| compound | symmetry | theory | bulk modulus [GPa] |
|---|---|---|---|
| SrCaZnAl | Amm2 | r2SCAN | 32 |
| Ba5In2 | Ibam | r2SCAN | 16 |
| C12H12NO2P | P2_1 | r2SCAN+rVV10 | 12 |
| Y3MgIr2 | P4/mmm | r2SCAN | 75 |